{"compound": "Ni₅Sb", "space_group": "No. 65", "method": "GGA-PBEsol", "remark": "without LO-TO splitting", "highest optical phonon frequency at Γ [cm^-1]": 271}
{"compound": "TlCu₃O₂", "space_group": "No. 3", "method": "HSE", "volume per atom [Å³ per atom]": 16.6}